Calculated properties

Q: What does DFT-PBEsol give for amorphous Co35Al65 (melt-quenched) (remark: a learned potential made the glass)?
A: The typical nearest-neighbor distance rNN among Co atoms is 2.63 Å, the typical Co-to-nearest-Al distance is 2.35 Å and the typical nearest-neighbor distance rNN among Al atoms is 2.60 Å.

Task: estimate the DFT (r2SCAN) result for Al migration by the vacancy mechanism in Rh (Fm-3m) (path: the lowest for long-range travel, on Rh's site, paired with a vacancy of Rh) (remark: a rival form or path lies close; the same calculation in PBEsol missed its lab check).
Answer: migration volume (positive if pressure raises the barrier) 2.1 Å^3, dE_m/dε for in-plane biaxial strain, (111) plane (ε > 0 in tension, min. over orientations) -78 meV/%, strain derivative of the migration barrier for biaxial strain in the (111) plane (tensile positive), maximum over orientations -31 meV/%, lowest (signed) strain coefficient of the migration energy among orientations, under uniaxial tension along [100] -101 meV/% and largest (most positive) strain coefficient of the migration energy among orientations, under uniaxial tension along [100] 29 meV/%

Q: What does transition-state theory on rev-vdW-DF2//r2SCAN+rVV10 (no better than guessing on published processes) give for the initial uptake of AsH3 with no inhibitor on bare Si(100), with buckled dimers (p(2×2)) versus amorphous Al2O3 with 7.2 OH per nm² (precursor at 10 Pa) (remark: this method missed its lab check on sticking probabilities; first steps on ideal surfaces, not a film's selectivity; one patch of a glass that a learned potential made; the limits are for a further step that takes 1 s or no time; the slab has a lower form; this approach missed its lab check on selectivity; uptake on Al2O3 may be too low)?
A: The lower-bound log10 uptake selectivity (rate on bare Si over rate on Al₂O₃) at 400 °C is 7.8, the lower-bound log10 uptake selectivity (rate on bare Si over rate on Al₂O₃) at 500 °C is 5.0, the lower-bound log10 uptake selectivity (rate on bare Si over rate on Al₂O₃) at 600 °C is 2.9, the high end of the range of log10(rate of uptake on adsorbate-free Si / rate on Al₂O₃) at 400 °C is 16.9, the high end of the range of log10(rate of uptake on adsorbate-free Si / rate on Al₂O₃) at 500 °C is 16.6 and the high end of the range of log10(rate of uptake on adsorbate-free Si / rate on Al₂O₃) at 600 °C is 16.3.

Q: What does DFT (r2SCAN) give for a Zn atom (bonded to 4 O and 1 H; to 4 O without the defect; 1.75 Å from the defect) at an O vacancy holding one H (charge -1; as H on metal; the missing O was bonded to 1 Ga and 3 Zn; nearest metals Zn at 1.4 Å, Zn at 1.4 Å, Zn at 1.6 Å, Zn at 3.4 Å and Zn at 3.4 Å) in amorphous In-Ga-Zn oxide (In:Ga:Zn = 1:3:6) (remark: not checked against measurements; a learned potential made the glass; metals trap two of the electrons, and in HSE06 such forms are almost never as stable as charge +1; without the cell's charged background, about 0.2 eV higher per unit of positive charge; with the core hole its sign may differ)?
A: The initial-state zinc 1s core-electron binding energy minus its mean value in the film without defects is -0.41 eV and the defect-induced initial-state shift in the Zn 1s binding energy of the same atom is -0.19 eV.

Q: What does transition-state theory on HSE06-D3(BJ)//r2SCAN+rVV10 with a ωB97M-V cluster correction give for the reaction SiHCl3(g) → SiHCl2* + Cl* (dissociative adsorption) at the two atoms of one dimer (bare Si and bare Si) on H-precovered Si(001)-(2×1), reaction site excepted, with one C atom in the subsurface directly under the site (A = 2.36 nm² per surface cell) (remark: r2SCAN+rVV10 missed its lab check on barriers)?
A: The log10 of the rate constant in s⁻¹ from the adsorbed state at 800 °C is 11.0 and the log10 of the rate constant in s⁻¹ from the adsorbed state at 1000 °C is 11.1.

Task: estimate the rev-vdW-DF2 result for the H penetration TS at CoSi₂(111) (Si-terminated) (2.0 hydrogen atoms nm⁻², on the path linking the energetically preferred shallow (≤ 2.58 Å) and deeper (2.58–5.16 Å) subsurface positions).
Answer: H local-mode frequency, lower of two normal to the migration path, host frozen 306 cm⁻¹ and larger of the two hydrogen normal-mode frequencies transverse to the reaction path with the host immobilized 1753 cm⁻¹

Q: What does CCSD(T)//ωB97X-D3(BJ) give for e + CH₂NH₂ → H + NH₂CH+ + 2e (dissociative ionization, gas phase) (parent molecule: aminomethyl radical) (remark: not checked against measurements)?
A: The 0 K thermochemical limit for the reaction is 11.28 eV.

Q: What does harmonic transition-state theory on r2SCAN+rVV10//rev-vdW-DF2 give for CNH* → NH* + C* on Co/Si-terminated CoSi(100) (remark: the same calculation in rev-vdW-DF2 missed its lab check on barriers; the surface itself rearranges; the slab's lower magnetic state isn't used)?
A: The log10 of the reverse reaction rate per site in s⁻¹ at unit coverages and 300 °C is 3.7.